Task: estimate the DFT (r2SCAN) result for Li₈Be₅B₆O₁₈ (No. 2).
Answer: hole mass (at 4° from the normal to the bc plane) 7.4 m_e and hole mass (at 5° from b) 39 m_e

Q: What does DFT (r2SCAN) give for intermetallic SrLaCu₁₀ (No. 47)?
A: The reflectance (450 nm) is 50 %, the reflectance (550 nm) is 56 %, the reflectance (633 nm) is 63 % and the reflectance (650 nm) is 67 %.

Task: estimate the r²SCAN+rVV10 result for YRhBi2 (I4/mmm).
Answer: electrons per atom (filled shells, Bi 6p) 3.3 and band centre from the Fermi level (filled shells, Bi 6p) -3.20 eV

Task: estimate the r²SCAN+rVV10 result for K2Cu2ZrTe4 (C222).
Answer: mean Bader basin volume (K) 22.6 Å³, mean Bader basin volume (Cu) 17.0 Å³, mean Bader basin volume (Zr) 16.3 Å³ and mean Bader basin volume (Te) 43.4 Å³